Simulation summary

a bilayer of GaSe-type GaInS2 (S-Ga-In-S from the bottom) on PtSe2 sliding from AbC AccA to AbC BaaB stacking, sites lettered from the bottom, anions in capitals, strained to a common lattice; LDA (remark: not checked against measurements); peak interlayer shear stress (out of AbC BaaB stacking): 466 MPa
a parallel bilayer of BN sliding from Ab Bc to Ab Ca stacking, at -1% biaxial strain, sites lettered from the bottom, anions in capitals; optB86b-vdW (remark: not checked against measurements); ideal interlayer shear strength: 273 MPa
an antiparallel bilayer of GaSe-type AlSe on GaSe sliding from AbbA BaaB to AbbA CbbC stacking, sites lettered from the bottom, anions in capitals, strained to a common lattice; r2SCAN+rVV10 (remark: not checked against measurements; the shear stress is rough); peak interlayer shear stress (out of AbbA BaaB stacking): 255 MPa
bilayer of GaSe-type Ga2SSe (S-Ga-Ga-Se from the bottom) on PtSe2 sliding from AbC AccA to AbC BaaB stacking, sites lettered from the bottom, anions in capitals, strained to a common lattice; LDA (remark: not checked against measurements); peak interlayer shear stress (out of AbC BaaB stacking): 457 MPa
a parallel bilayer of SnS2 sliding from AbC AbC to AbC BcA stacking, sites lettered from the bottom, anions in capitals; optB86b-vdW (remark: not checked against measurements); peak interlayer shear stress out of AbC AbC stacking: 455 MPa